Simulation summary

rock-salt NaF (Fm-3m), +2% biaxial strain in the (111) plane, other dimensions held
functional: r²SCAN
computed smallest direct gap: 6.722 eV
experiment: unstrained NaF (NaCl structure, Fm-3m): band gap = 11.6 eV

trigonal AlB2P3 (P3m1)
functional: rVV10
volume: 15.5 Å³ per atom